Calculated properties

With r²SCAN, we obtain for the (010) surface of monoclinic Y$_2$Ir$_2$Ga [No. 15] an E$_{vac}$ − E$_F$ of 3.61 eV. With the study of doping limits (r2SCAN, against HSE06's band edges), we obtain for quicklime a p-type Fermi level limit above E$_v$ of -0.06 eV, an n-type doping limit below the conduction band minimum of -0.31 eV and a doping limit (lesser of n-type and p-type) of -0.31 eV. With r²SCAN, we obtain for WFe3Ni12 [P4/mmm] a G of 105 GPa and a modulus of elasticity in tension of 272 GPa. Calculations on the (21$\bar{1}$) surface of monoclinic HfZr$_4$O [No. 15] with r2SCAN+rVV10 yield a surface energy per unit area of 2.20 J/m². With r²SCAN, we obtain for the (100) surface of orthorhombic calcium titanate a surface energy per unit area of 1.13 J/m². Calculations on a vacant Sb site (Va$_\text{Sb}$) in orthorhombic Ba$_2$ZnSb$_2$ [No. 72] with the study of a defect in HSE06 (with r2SCAN+rVV10's lattice and size correction) yield a HSE06-calculated depth of the deepest antimony vacancy defect level, measured from the nearer of the VBM and CBM of 0.11 eV. With r2SCAN, against HSE06's band edges, we obtain for vanadium on the Ti site in tetragonal Sr$_4$Ti$_3$O$_{10}$ [No. 139] a position of the defect's donor level below E$_{CBM}$ of 1.00 eV, an acceptor transition level relative to the valence band maximum of 2.83 eV, a deepest defect energy level (above the VBM or below the CBM, whichever is closer) of 1.00 eV, a defect luminescence band maximum of 1.50 eV and a classical capture barrier of 0.65 eV. With HSE06, we obtain for monoclinic Ge$_3$As$_2$P [No. 12] a computed smallest direct gap of 1.11 eV and a computed band gap with SOC of 0.98 eV. With r²SCAN, we obtain for KNaGdNbO5 [P4/nmm] a mean atomic volume of 14.6 Å3/atom. With r2SCAN+rVV10, we obtain for Ga7AlP8 [F-43m] a mean atomic volume of 20.1 Å3/atom. With r²SCAN, we obtain for the (11-1) surface of Hf2Ti3Ge4 [P21/c] a surface energy per unit area of 1.92 J/m². With r2SCAN+rVV10, against HSE06's band edges, we obtain for Te on a lattice site (Te$_\text{C}$) in rhombohedral C60 polymer (carbon) [No. 166] a position of the defect's donor level below E$_{CBM}$ of 0.60 eV and a deepest defect energy level (above the VBM or below the CBM, whichever is closer) of 0.60 eV. With r2SCANh, we obtain for tetragonal Sr$_{20}$Au$_7$AlO$_{32}$ [No. 121] a computed band gap with SOC of 2.75 eV, a ρ$_{calc}$ of 6.84 g/cm³ and a formation energy with respect to competing phases of 31 meV per atom. With r2SCANh, we obtain for Pb16Ti15VO48 [I4/mmm] a mean atomic volume of 12.1 Å3/atom. With HSE06, we obtain for BiRu2O6 [P-31m] (remark: the magnetic order is undecided) a magnetic moment of 0.00 μB/atom. Calculations on cubic LiPd$_6$Ge [No. 225] with r²SCAN yield a compression modulus of 158 GPa. Calculations on rhombohedral Ga$_3$AlO$_6$ [No. 148] with the Wannier-Mott model (on r2SCAN's masses and permittivity) yield an E$_b$ (Wannier-Mott) of 0.248 eV and an exciton Bohr radius (Wannier-Mott model) of 7.8 angstrom. With r²SCAN, we obtain for rhombohedral CaNi [No. 166] (remark: the magnetic order is undecided) a maximum on-site magnetic moment of 0.17 μ_B, a magnetization of 0.03 T, an absolute DOS spin polarization at E$_F$ of 29 % and an energy of the lowest non-ferromagnetic order relative to the ferromagnetic state of 0.0 meV per magnetic atom. With r2SCAN+rVV10, we obtain for Y2Cd [I4/mmm] a ΔH$_f$ of -0.25 eV atom⁻¹. With r2SCAN+rVV10, we obtain for orthorhombic K$_2$PtSe$_2$ [No. 71] a ΔH$_f$ of -1.06 eV atom⁻¹. Calculations on Na on the Cd site (Na$_\text{Cd}$) in trigonal Mg$_4$CdTe$_5$ [No. 156] with the study of a defect (r2SCAN+rVV10, against HSE06's band edges, with one trapped carrier's self-interaction removed) yield a defect formation energy for a midgap Fermi level, minimized over the allowed atomic chemical potentials of 0.36 eV. Calculations on cubic Er$_2$MgS$_4$ [No. 227] with r2SCAN+rVV10 (remark: 4f moments left out) yield a magnetic moment of 0.00 μB/atom. Calculations on tetragonal Ta$_2$RhH$_2$ [No. 139] with GGA-PBEsol yield a ρ$_{calc}$ of 14.54 g/cm³, a formation energy with respect to competing phases of -20 meV per atom and a density of states at the Fermi energy of 0.30 per eV per atom. With r2SCAN+U, we obtain for rhombohedral SrCa$_2$V$_2$O$_8$ [No. 148] a mean atomic volume of 13.1 Å3/atom. With r2SCAN+rVV10, we obtain for rhombohedral ScInTe$_2$ [No. 166] a compression modulus of 37 GPa. With HSE06, we obtain for triclinic Bi$_3$Nb$_{12}$WO$_{36}$ [No. 1] a computed energy gap of 1.35 eV. With B3LYP, we obtain for AlSn15O32 [Fmmm] (remark: the magnetic order is undecided) a magnetic moment of 0.02 μB/atom. With GGA-PBEsol, we obtain for orthorhombic Sc$_4$AsTe$_3$ [No. 65] a computed energy gap of 0.00 eV. With r2SCAN+U, we obtain for monoclinic Ca$_2$MnTaO$_6$ [No. 11] a magnetic moment of 0.00 μB/atom. Calculations on tetragonal Zr$_2$SiAsTe$_2$ [No. 115] with r²SCAN yield a compression modulus of 37 GPa. With r2SCAN+rVV10, we obtain for RbBiZnTe3 [Cmcm] a mean atomic volume of 34.7 Å3/atom. Calculations on the (213) surface of tetragonal AgCu$_2$SbSe$_4$ [No. 121] with r2SCAN+rVV10 yield a surface energy per unit area of 0.46 J/m².